DFT results

According to SevenNet-l3i5 (machine-learned potential), the tantalum nickel silicide TaNiSi (Pnma) has a shear modulus (Hill average) of 75.63 GPa, a Young's modulus (Hill average) of 202.7 GPa, a Poisson's ratio (Hill average) of 0.340, a longitudinal speed of sound in a polycrystal of 5.343 km/s, a transverse speed of sound in a polycrystal of 2.628 km/s and an elastic Debye temperature of 368.7 K.
According to EAM (force field), Fe7Co5Ni2 (P4/mmm) has a shear modulus (Hill average) of 60.37 GPa, a Young's modulus (Hill average) of 161.8 GPa, an elastic constant C11 of 195.2 GPa, an elastic constant C12 of 155.4 GPa, an elastic constant C13 of 154.9 GPa and an elastic constant C33 of 194.3 GPa.
At the SevenNet-0 (machine-learned potential) level, the barium calcium ruthenium oxide Ba₂CaRuO₆ (Fm3̄m) (remark: not the ground state) shows a shear modulus (Hill average) of 48.83 GPa, a Young's modulus (Hill average) of 126.2 GPa, an elastic constant C11 of 183.4 GPa, an elastic constant C12 of 60.02 GPa, an elastic constant C44 of 41.74 GPa and a Poisson's ratio (Hill average) of 0.292.
At the PBEsol level, SrTeF₆ (C2/m) shows a shear modulus (Hill average) of 13.68 GPa, a Young's modulus (Hill average) of 31.29 GPa, a Poisson's ratio (Hill average) of 0.144, a longitudinal speed of sound in a polycrystal of 3.280 km/s and a transverse speed of sound in a polycrystal of 2.116 km/s.